Simulation summary

1. ScIn₃O₆ (No. 146), +3% (0001) biaxial strain, out-of-plane dimension fixed: GGA-PBEsol average in-plane stress (tensile positive) 11.42 GPa